Simulation summary

With r2SCAN-D4//ωB97X-D3(BJ), we obtain for the gas-phase ion-pair formation e⁻ + Co(vtms)(CO)2(NO) → Co(vtms)(CO)(NO)⁻ + CO⁺ + e⁻ (vtms: vinyltrimethylsilane) (remark: not checked against measurements; the double hybrid and the other functionals disagree) a thermochemical threshold energy at 0 K of 14.02 eV.
Calculations on the gas-phase dissociative electron attachment e⁻ + Ru(CO)4(py) → Ru(CO)3(py)⁻ + CO (py: pyridine) with ωB97M-V//ωB97X-D3(BJ) (remark: not checked against measurements) yield a thermochemical threshold energy at 0 K of 0.25 eV.
With B2GP-PLYP-D3(BJ)//ωB97X-D3(BJ), we obtain for the gas-phase dissociative ionization e⁻ + AsMe2(SiMe3) → AsMe(SiMe3)⁺ (rearranged) + CH3 + 2 e⁻ (remark: not checked against measurements) a thermochemical threshold energy at 0 K of 9.84 eV.
Calculations on the gas-phase ion-pair formation e⁻ + CoCp(CO)(NCMe) → CoCp(CO)⁻ + MeCN⁺ + e⁻ (NCMe: acetonitrile) with r2SCAN-D4//ωB97X-D3(BJ) (remark: not checked against measurements; the double hybrid and the other functionals disagree; a ground state's spin is unsure) yield a thermochemical threshold energy at 0 K of 11.51 eV.
With CCSD(T)//ωB97X-D3(BJ), we obtain for the gas-phase dissociative electron attachment e⁻ + P(SMe)3 → P(SMe)2 + SMe⁻ (remark: not checked against measurements) a thermochemical threshold energy at 0 K of 0.81 eV.
Calculations on the gas-phase dissociative ionization e⁻ + Pt(C2Me2)(CO)2 → Pt(C2Me2)(CO) + CO⁺ + 2 e⁻ (C2Me2: 2-butyne) with PBE0-D3(BJ)//ωB97X-D3(BJ) (remark: not checked against measurements) yield a thermochemical threshold energy at 0 K of 15.52 eV.
Calculations on the gas-phase dissociative ionization e⁻ + Ti(NMe2) → Ti + NMe2⁺ (rearranged) + 2 e⁻ with B2GP-PLYP-D3(BJ)//ωB97X-D3(BJ) (remark: not checked against measurements; a ground state's spin is unsure) yield a thermochemical threshold energy at 0 K of 8.47 eV.
Calculations on the gas-phase ion-pair formation e⁻ + BMe2(CH2Ph) → BMe2⁺ + CH2Ph⁻ + e⁻ with CCSD(T)//ωB97X-D3(BJ) (remark: not checked against measurements) yield a thermochemical threshold energy at 0 K of 9.09 eV.
Calculations on the gas-phase dissociative electron attachment e⁻ + Co(vtms)(CO)(NO) → Co(vtms)(CO)⁻ + NO (vtms: vinyltrimethylsilane) with B2GP-PLYP-D3(BJ)//ωB97X-D3(BJ) (remark: not checked against measurements; a ground state's spin is unsure; spin-contaminated) yield a thermochemical threshold energy at 0 K of 0.80 eV.
Calculations on the gas-phase dissociative ionization e⁻ + InMe(SMe) → InMe + SMe⁺ (rearranged) + 2 e⁻ with PBE0-D3(BJ)//ωB97X-D3(BJ) (remark: not checked against measurements) yield a thermochemical threshold energy at 0 K of 9.62 eV.
Calculations on the gas-phase dissociative electron attachment e⁻ + Cr(CO)5(NCMe) → Cr(CO)4(NCMe)⁻ (rearranged) + CO (NCMe: acetonitrile) with ωB97M-V//ωB97X-D3(BJ) (remark: not checked against measurements; the double hybrid and the other functionals disagree) yield a thermochemical threshold energy at 0 K of 0.34 eV.
With PBE0-D3(BJ)//ωB97X-D3(BJ), we obtain for the gas-phase dissociative ionization e⁻ + Zr(NMe2)3(SMe) → Zr(NMe2)2(SMe)⁺ + NMe2 + 2 e⁻ (remark: not checked against measurements) a thermochemical threshold energy at 0 K of 9.22 eV.